DFT results

crystal, symmetry, method, net spin moment [μB/atom]
CoSiO3, Pbca, HSE06, 0.00
Ca9Ge3O2, "P-3m1, no. 164", r2SCAN, 0.00